DFT results

Calculations on BaSrCuO3 in Imm2 (-1% biaxial strain in the (001) plane) with PBE yield an elastic strain energy of 1.643 meV/atom and a mean in-plane stress (negative in compression) of -1.514 GPa.
With PET-OMat-S (machine-learned potential), we obtain for TaHf2ScO8 in I-4 ((001) plane strained biaxially by +2%) an elastic strain energy of 11.94 meV/atom and a mean in-plane stress (negative in compression) of 8.255 GPa.
Calculations on HfPbO3 in I4/m ((001) plane strained biaxially by +2%) with MACE-MPA-0 (machine-learned potential) yield an elastic strain energy of 2.761 meV/atom and a mean in-plane stress (negative in compression) of 1.170 GPa.
Calculations on Ge4Se3Te in Pm (-3% biaxial (001) strain at constant perpendicular cell length) with vdW-DF-cx yield an elastic strain energy of 16.56 meV/atom and a mean in-plane stress (negative in compression) of -3.730 GPa.